Within r²SCAN, tetragonal PdPt2Ni2Ru (space group #107) is found to have a density of states N(E) averaged over approximately EF ± 0.4 eV of 1.181 states/eV per atom, a spin polarization near the Fermi level of -30.46 % and a maximum local spin moment of 0.914 μB.

Within BEEF-vdW, tetragonal AlCoFe (space group #107) (on the lattice of FeCoGa) is found to have a density of states N(E) averaged over approximately EF ± 0.2 eV of 0.659 states/eV per atom, a mean carrier speed at the Fermi energy of 3.685 10⁵ m/s, a spin polarization near the Fermi level of -38.63 % and a maximum local spin moment of 2.371 μB.

Cs3H2F (space group P-3m1) was studied in PET-MAD-S 1.6 (machine-learned potential), where its incompressibility equals 13 GPa.

tetragonal Ga2ZnAu9 (space group #123) was studied in PET-OMat-S (machine-learned potential), where its elastic stiffness constant C11 equals 122.5 GPa, its elastic stiffness constant C12 equals 119.5 GPa, its elastic stiffness constant C13 equals 113.2 GPa, its elastic stiffness constant C33 equals 115.4 GPa and its elastic stiffness constant C44 equals -5.81 GPa.

rhombohedral ZrCaPI (space group #160) was studied in MACE-MPA-0 (machine-learned potential), where its incompressibility equals 43 GPa.

C16H22Br6F2N2Sn (space group P-1) was studied in rVV10 (remark: doubtful: two programs disagree under rVV10), where its hole effective mass (harmonic mean over directions) equals 2.787 m_e.

tetragonal CuRu8 (space group #139) was studied in PBEsol, where its calculated energy gap equals 0.00 eV.

clinocervantite (SbO2) was studied in WC, where its calculated energy gap equals 2.26 eV. When SbO2 (phase not stated) is measured, the optical gap is 2.95 eV (UV spectroscopy).

rhombohedral CuTcF6 (space group #148) (+1.5% biaxial strain in the (0001) plane, other dimensions held) was studied in PBEsol (remark: doubtful: the average over energy may be far from the value at the Fermi level itself, and can even change the other way), where its density of states N(E) averaged over approximately EF ± 0.2 eV equals 1.564 states/eV per atom.

trigonal Mn3Fe7 (space group #156) was studied in MEAM (force field), where its lowest zone-center optical phonon frequency (negative if imaginary) equals 31.96 cm-1.

monoclinic AuLaZn2Te4 (space group #10) (at 1 GPa) was studied in r²SCAN (remark: doubtful: the cell's symmetry or starting geometry may have kept it from a lower structure), where its largest Zn–ligand distance in the first coordination shell equals 2.945 Å and its relative volume change equals -2.437 %.

rhombohedral Ga3Ni4Cd (space group #166) was studied in r²SCAN, where its ΔEf equals -0.26 eV/atom.

Within LDA, trigonal NbZr2Se2Te4 (space group #156) is found to have a density of states N(E) averaged over approximately EF ± 0.2 eV of 0.445 states/eV per atom.

tetragonal CO2 (space group #136) (at 4 GPa) was studied in sX-LDA, where its calculated minimum direct energy gap equals 8.998 eV.

hexagonal ZnNaAs (space group #194) was studied in PBEsol, where its V/N equals 21.5 Å³/atom.

Ti3Ag3Pd2 (space group R-3m) was studied in r²SCAN, where its density ρ equals 8.611 g/cm³, its average nearest-neighbor distance equals 2.846 Å, its lattice parameter a equals 5.692 Å, its c lattice constant equals 14.02 Å and its mean Pd-site bond distance (CN = 12) equals 2.851 Å.

bronze-phase TiO2 (+6.75% shear strain between [001] and [010]) was studied in PBEsol (remark: doubtful), where its hole effective mass (harmonic mean over directions) equals 3.761 m_e. In the lab, unstrained TiO2 (anatase, I41/amd) shows a hole mass of 0.8 m_e.

Within PBEsol, trigonal RhCs2F6 (space group #164) is found to have a G_Hill of 9.51 GPa, an aggregate Young's modulus Y (VRH) of 24.86 GPa, an elastic stiffness constant C11 of 43.19 GPa, an elastic stiffness constant C12 of 19.18 GPa, an elastic stiffness constant C13 of 12.89 GPa and an elastic stiffness constant C33 of 25.84 GPa.

Within PET-MAD-S 1.6 (machine-learned potential), orthorhombic Al5AuMoTi (space group #25) (remark: without LO-TO splitting) is found to have a highest Γ-point phonon frequency of 379 cm-1.

1T-HfS2 (space group #164) was studied in rev-vdW-DF2, where its hole effective mass (harmonic mean over directions) equals 0.707 m_e, its G_Hill equals 27.59 GPa, its aggregate Young's modulus Y (VRH) equals 66.92 GPa, its elastic stiffness constant C11 equals 144.6 GPa and its elastic stiffness constant C12 equals 27.02 GPa.

Within PBEsol, trigonal Al2InP2As (space group #156) is found to have an effective mass of electrons of 0.42 m_e.

Within MACE-MPA-0 (machine-learned potential), trigonal PbIn6Sr2 (space group #164) is found to have a G_Hill of 3.60 GPa, an aggregate Young's modulus Y (VRH) of 10.38 GPa, an elastic stiffness constant C11 of 34.39 GPa, an elastic stiffness constant C12 of 29.15 GPa, an elastic stiffness constant C13 of 25.05 GPa and an elastic stiffness constant C33 of 36.15 GPa.

Within r²SCAN, tetragonal IrCs2F5 (space group #123) (remark: doubtful) is found to have an effective mass of electrons of 0.65 m_e.

monoclinic Sn3Ge7Si2 (space group #8) (-1% biaxial strain in the (010) plane) was studied in r²SCAN, where its V/N equals 24.7 Å³/atom.

Within DD-r²SCANH, triclinic C3H20Cl2N2O5Pt (space group #2) (at 2 GPa) is found to have a calculated energy gap of 5.56 eV.

NaLi2AcP2 (space group P-3m1) (-0.8% uniaxial strain along [0001]) was studied in r²SCAN, where its absorption edge at α = 10 μm⁻¹ equals 1.850 eV, its optical reflectivity at a wavelength of 589 nm equals 31.86 %, its real refractive index (589 nm) equals 3.424, its extinction coefficient at 589 nm equals 0.727, its real refractive index (193 nm) equals 1.419 and its extinction coefficient at 193 nm equals 2.461.

Lu4Si3GeO14 (space group R-3m) was studied in MACE-MPA-0 (machine-learned potential) (remark: without LO-TO splitting), where its highest Γ-point phonon frequency equals 783 cm-1.

Within LDA, Bi2GeN2O2 (space group P-3m1) is found to have a ΔEf of -0.28 eV/atom.

Within r²SCAN+rVV10, orthorhombic SnSc5ZrMg (space group #38) (remark: doubtful: it includes the strain energy of another functional's geometry) is found to have a ΔEf of -0.23 eV/atom.

CrPt5As (space group P4/mmm) was studied in WC, where its calculated energy gap equals 0.00 eV.

trigonal Nb3KRb2O9 (space group #156) (at 12 GPa) was studied in r²SCAN, where its V/N equals 12.4 Å³/atom.

Within rev-vdW-DF2, monoclinic ordered WSe1.25S0.75 (space group #8) is found to have a V/N of 19.7 Å³/atom.